Calculated properties

Formula & Theory & Remark & Result \\
\hline
isolated Ta adatom on Pd(111) at an A step (square microfacet) & transition-state theory on RPBE with PBEsol's prefactor & the same calculation in r2SCAN+rVV10 missed its lab check on barriers; the adatom is metastable, as it's lower once it enters or rearranges the surface; the slab's magnetism may be an artefact; the prefactor is assumed, and may be tenfold off & rate per path of descending the step by exchange (25 °C) 1.3e+07 s⁻¹; rate per path of descending the step by exchange (100 °C) 1.6e+08 s⁻¹; rate per path of descending the step by exchange (250 °C) 2.7e+09 s⁻¹; rate per path of descending the step by exchange (400 °C) 1.3e+10 s⁻¹ \\
isolated Sb adatom on Zn(0001) at an A step (square microfacet) & transition-state theory on RPBE with r2SCAN+rVV10's prefactor & the same calculation in r2SCAN+rVV10 missed its lab check on barriers & rate per path of descending the step by exchange (25 °C) 8.4e+10 s⁻¹ \\